DFT results

[r2SCAN+U] RaV2O5 [Pmmn]: electron band mass = 3.30 m₀
[r2SCAN+rVV10] Ba5SiSb2 [Pnma]: electron band mass = 0.84 m₀
[r2SCAN+U+rVV10] FeZrBr6 [C2/c]: electron band mass = 5.60 m₀
[r2SCAN] PuNp2O6 [Immm]: electron band mass = 7.90 m₀
[r2SCAN+rVV10] ordered Rb1.5K0.5MgCl4 [P-3m1]: electron band mass = 0.46 m₀
[r2SCAN] LiPrC2O6 [C2/c]: electron band mass = 1.80 m₀
[r2SCAN+rVV10] Ag2SrNa2Sb2 [R-3m]: electron band mass = 0.33 m₀
[r2SCAN] NpAlMgO6 [P-31c]: electron band mass = 26.00 m₀
[r2SCAN+rVV10] C7H5N3O [P21/c]: electron band mass = 2.30 m₀
[r2SCAN] CsAgSiO3 [C2/m]: electron band mass = 0.76 m₀
[r2SCAN+U] KVPO4·H2O [Pmn21]: electron band mass = 0.49 m₀
[r2SCAN+rVV10] CuLaSrTeS2 [Cmcm]: electron band mass = 0.80 m₀